First-principles data

baddeleyite-type HfO₂, Sr substitutional on Hf adjacent to a C substitutional on O / PBE0 (remark: C_O–Sr_Hf(+4) may not be converged; the host may rearrange around C_O(+6); C_O(+6) may not be converged) / binding energy of the complex (> 0 is attractive) for (C(O)-Sr(Hf))[4+] formed from C(O)[6+] + Sr(Hf)[2-] 3.39 eV